Computed values

Aniline adsorbed on α-cristobalite SiO<sub>2</sub>(101) (Si-H coverage 4.9 nm⁻²) (1.63 nm² surface unit cell) was studied in optB88-vdW//r²SCAN+rVV10 (remark: not checked against measurements), where its adsorption energy for molecular (undissociated) adsorption, negative if favourable equals -0.58 eV.